r²SCAN predicts that Si on C's site next to a vacancy of C in 4H-SiC [P63mc] (on the quasi-cubic site of C and the quasi-cubic site of C, net spin 0 μB at charge +2 and 1 μB at charge +1) (remark: such barriers missed their lab check, and real ones can be far lower) has a Marcus activation energy for electron capture by the defect in charge state +2 of 0.95 eV, a hole capture barrier Eb (classical, CCD, initial charge state q = +1) of 0.08 eV and an Eb (Marcus), hole capture, q = +1 of 0.05 eV.
HISS gives aluminum incorporated on the hafnium sublattice neighboring an oxygen monovacancy in monoclinic HfO2 [P21/c] (on the O site with 3 Hf neighbours at a mean 2.08 Å, net spin 1 μB at charge +2 and 0 μB at charge +1, in a metastable form at charge +1) (remark: from an extrapolated curve; such barriers missed their lab check, and real ones can be far lower) a Marcus activation energy for electron capture by the defect in charge state +2 of 2.03 eV.
HISS gives an iron interstitial in corundum (Al2O3) (net spin 0 μB at charge +2 and 1 μB at charge +1, in a metastable form at charge +1) (remark: the spin is unsure; a lower electronic state was found; such barriers missed their lab check, and real ones can be far lower) a Marcus activation energy for electron capture by the defect in charge state +2 of 0.66 eV and an Eb (Marcus), hole capture, q = +1 of 2.18 eV.
HSE06 predicts that calcium incorporated on the gallium sublattice neighboring a gallium monovacancy in monoclinic Ga2O3 (on the Ga site with 4 O neighbours at a mean 1.84 Å and the Ga site with 6 O neighbours at a mean 2.00 Å, net spin 0 μB at charge -2 and 1 μB at charge -3, in a metastable form at charge -2) (remark: one charge is never the lowest (negative U); may be a broken-symmetry spin state; the pair isn't bound at some charges; an unsure charge correction; the carrier's state changes on the way, so the curve is extrapolated; the carrier changes its orbital on the way; such barriers missed their lab check, and real ones can be far lower) has a Marcus activation energy for electron capture by the defect in charge state -2 of 0.36 eV.
r²SCAN predicts that nitrogen incorporated on the oxygen sublattice neighboring a hydrogen interstitial in c-In2O3 (net spin 1 μB at charge +1 and 0 μB at charge 0, in a metastable form at charge 0) (remark: one charge is never the lowest (negative U); the host also self-traps holes; such barriers missed their lab check, and real ones can be far lower) has an Eb (Marcus), hole capture, q = 0 of 0.00 eV.
r²SCAN gives Zn on Si's site next to interstitial Cu in diamond cubic Si [Fd-3m] (net spin 1 μB at charge 0 and 0 μB at charge -1) (remark: such barriers missed their lab check, and real ones can be far lower) a Marcus activation energy for electron capture by the defect in charge state 0 of 1.59 eV.
r²SCAN gives carbon incorporated on the oxygen sublattice in ordered Hf0.5Zr0.5O2 [Pc] (on the O site with 2 Hf + 2 Zr neighbours at a mean 2.19 Å, and after taking an electron on the O site with 2 Hf + 2 Zr neighbours at a mean 2.19 Å, net spin 0 μB at charge +4 and 1 μB at charge +3, in a metastable form at charge +3) (remark: it has rearranged away from the named sites; the carrier changes its orbital on the way; the host also self-traps holes; from an extrapolated curve; such barriers missed their lab check, and real ones can be far lower) an Eb (Marcus), hole capture, q = +3 of 1.13 eV.
DD-r2SCAN predicts that an oxygen interstitial neighboring an oxygen interstitial in β-Si3N4 (net spin 0 μB at charge 0 and 1 μB at charge -1, in a metastable form at charge 0) (remark: such barriers missed their lab check, and real ones can be far lower) has a Marcus activation energy for electron capture by the defect in charge state 0 of 2.48 eV and an Eb (Marcus), hole capture, q = -1 of 0.16 eV.
HSE06 predicts that iron incorporated on the zirconium sublattice in monoclinic ZrO2 [P21/c] (net spin 5 μB at charge +1 and 4 μB at charge 0) (remark: the spin is unsure; other motions may carry the capture; from an extrapolated curve; such barriers missed their lab check, and real ones can be far lower) has a Marcus activation energy for electron capture by the defect in charge state +1 of 2.28 eV.